DFT (LDA) predicts that RuCo5 (space group P-62m) has a near-Fermi-level density of states (DOS, window half-width ≈ 0.2 eV) of 1.597 states/eV per atom, a spin polarization ratio near the Fermi energy of 10.18 % and a largest single-site spin moment (m_max) of 1.431 μB.

rVV10 gives TaCo4Ge6 (space group I-42m) (remark: doubtful: the average over energy may be far from the value at the Fermi level itself, and can even change the other way) a near-Fermi-level density of states (DOS, window half-width ≈ 0.4 eV) of 0.552 states/eV per atom.

DFT (PBEsol) gives UAs (space group P63/mmc) (started as wurtzite) a net magnetic moment μ of 1.39 μB per atom.

DFT (r2SCAN) predicts that AgCu7 (space group P-6m2) has a near-Fermi-level density of states (DOS, window half-width ≈ 0.2 eV) of 0.295 states/eV per atom.

DFT (PBEsol) gives MnCoCl3I (space group P1) (remark: not the ground state) a net magnetic moment μ of 1.33 μB per atom.

DFT (r2SCAN) gives CuAs2O6 (space group P-1) (remark: doubtful) a m_h* (harmonic average over directions) of 2.836 mₑ.

B1WC predicts that Ba2SnTe3 (space group C2/c) (-1.5% biaxial strain parallel to (001)) has a calculated E_gap of 2.43 eV.

DFT (r2SCAN) predicts that Eu2Zn2SiGe (space group P-6m2) has a spin polarization ratio near the Fermi energy of 96.87 % and a largest single-site spin moment (m_max) of 6.479 μB.

BLYP gives NiPd5C2 (space group C2) a near-Fermi-level density of states (DOS, window half-width ≈ 0.2 eV) of 0.450 states/eV per atom.

DFT (PBEsol) gives gallium orthovanadate (space group Pnc2) a V/N of 9.8 Å³/atom.

vdW-DF-cx predicts that HgN3 (space group P21/c) has a V/N of 15.7 Å³/atom.

MACE-MPA-0 (machine-learned potential) gives MgCdZn4Te6 (space group Cm) (remark: without LO-TO splitting) a highest optical phonon frequency at Γ of 228 1/cm.